Ga2 Sr2 Zn1 [C2/m]
functional: MACE-MPA-0 (machine-learned potential)
shear modulus (Hill average): 18.50 GPa
Young's modulus (Hill average): 46.48 GPa
Poisson's ratio (Hill average): 0.257
longitudinal speed of sound in a polycrystal: 3.472 km/s
transverse speed of sound in a polycrystal: 1.987 km/s
elastic Debye temperature: 219.2 K

ordered MoP1.5As0.5 [Cm]
functional: LDA
density of states within about 0.2 eV of the Fermi level: 0.174 states/eV per atom

Au4 La1 [I4/mmm]
functional: vdW-DF
energy of formation: -0.61 eV per atom

Al2 In2 N1 P3(11-20) surface [P3m1], 7.7 Å thick film
functional: PBEsol
ionization potential: 5.46 eV